We ran r2SCANh on Li₆Mg₆GaAlP₈ (No. 216) and found that its total magnetic moment per atom is 0.00 μ_B/atom.
When SbAs₃Te₆ (No. 11) is calculated with diffusion Monte Carlo on cohesion (with LDA's fixed nodes, against r2SCAN+rVV10), the cohesive energy correction ΔE_coh from diffusion quantum Monte Carlo is -0.20 eV atom⁻¹.
We ran r²SCAN on Ca₂GaZr₂N₅ (No. 156) and found that its shear modulus G is 118 GPa and its Young's modulus is 289 GPa.
When LaNiB (No. 14) is calculated with r²SCAN, the E_f is -0.42 eV atom⁻¹.
When SrNbO₂ (No. 139) is calculated with r²SCAN, the E_f is -2.62 eV atom⁻¹.
We ran r2SCAN+U on CsFeO2 (P42/mnm) and found that its atomic volume is 22.3 A^3/atom.
When a (112̄6)-oriented surface of RbLi(NO₃)₂ (No. 148) is calculated with r²SCAN, the surface energy is 0.19 J/m2.
We ran r²SCAN on Mn₂Au (No. 139) and found that its E_f is -0.34 eV atom⁻¹.
When MnFeSi5 (P21/m) is calculated with r²SCAN (remark: the magnetic order is undecided), the total magnetic moment per atom is 0.04 μ_B/atom.
We ran r²SCAN on Ta₃Pt₄C (No. 6) and found that its total magnetic moment per atom is 0.00 μ_B/atom.
We ran r²SCAN on the (111) surface of Ba2Sb2Te5 (P21/c) and found that its surface energy is 0.23 J/m2.
When Ti4Mo2Mn7 (R-3m) is calculated with r²SCAN, the atomic volume is 14.2 A^3/atom.
We ran r2SCAN+rVV10 on Tl₁₀Sb₉Te₂₀ (No. 87) and found that its atomic volume is 32.9 A^3/atom.
When a (102)-oriented surface of LuMnSi (No. 62) is calculated with r²SCAN, the surface energy is 1.68 J/m2.
We ran r²SCAN on the (010) surface of Ta4CoN2 (Cmcm) and found that its electron work function is 3.72 eV.
When LaMnFeS₄ (No. 74) is calculated with r²SCAN, the largest atomic magnetic moment is 4.19 μB, the net magnetization is 0.00 T and the energy by which FM order is favored over the best competing order is -271.9 meV per magnetic atom.